DFT results

| Formula | Symmetry | Case | Functional | Remark | Result |
|---|---|---|---|---|---|
| silicon | Fd-3m | substitutional Hf on the Si site at the 90° Shockley partial dislocation, Burgers vector 1/6⟨112⟩, line along ⟨110⟩, glide plane (111), core structure: glide set, with the single-period reconstruction, one defect per 15.4 Å of line | r²SCAN | this method missed its lab check | defect–dislocation interaction energy, attraction counted as positive, Fermi energy 0.08 eV above the valence band edge 1.77 eV; defect–dislocation interaction energy, attraction counted as positive, Fermi energy 0.59 eV above the valence band edge 1.84 eV |
| indium phosphide | F-43m | S_P at the In core of the 90° Shockley partial dislocation, Burgers vector 1/6⟨112⟩, line along ⟨110⟩, glide plane (111), core structure: glide set, with the double-period reconstruction, one defect per 16.7 Å of line | r²SCAN | this method missed its lab check in Si; includes the potential of a charged line, which depends on the cell | defect–dislocation interaction energy, attraction counted as positive, Fermi energy 0.54 eV above the valence band edge 0.54 eV; defect–dislocation interaction energy, attraction counted as positive, Fermi energy 1.03 eV above the valence band edge 0.54 eV |